DFT results

Measurements on undoped CeO2 (Fm-3m) find a band gap of 3.2 eV (bulk). At the GGA-PBEsol level, Cu_i^× in ceria (cerium dioxide) (24-atom supercell) shows a computed widest gap near the Fermi level of 1.232 eV and a computed gap between filled and empty levels of 0.000 eV. Experimentally, undoped Sc2O3 (Ia-3) has a band gap of 6.0 eV (approximate). According to GGA-PBE, N_O in scandia (space group R-3c) (1-in-24 replacement) has a computed widest gap near the Fermi level of 2.713 eV and a computed gap between filled and empty levels of 0.788 eV. At the r2SCAN+D3(BJ) level, Si_N in silver nitrite (space group Imm2) (1-in-8 replacement) shows a computed widest gap near the Fermi level of 1.264 eV and a computed gap between filled and empty levels of 0.000 eV. According to HSE06@PBE, a neutral Se vacancy (site 4 of 5) in a sheet of In4Ga2Se5S (36-atom cell) has a computed widest gap near the Fermi level of 1.351 eV and a computed gap between filled and empty levels of 1.351 eV. At the HSE06+D3(BJ) level, AsC11Si6Ti6 (space group P3m1) (middle dopant–dopant configuration) shows a computed widest gap near the Fermi level of 1.018 eV and a computed gap between filled and empty levels of 0.207 eV. According to HSE06+D3(BJ), Cd2MgO6Zn3 (space group Cm) has a computed widest gap near the Fermi level of 2.047 eV and a computed gap between filled and empty levels of 2.047 eV. According to HSE, Sc_Y (site 1 of 2) in NbO8TaY2 (space group C2) (1-in-4 replacement) has a computed widest gap near the Fermi level of 5.093 eV and a computed gap between filled and empty levels of 5.093 eV. At the HSE06@PBE level, GeN8Si4Zr (space group I-4) shows a computed widest gap near the Fermi level of 3.819 eV and a computed gap between filled and empty levels of 3.819 eV.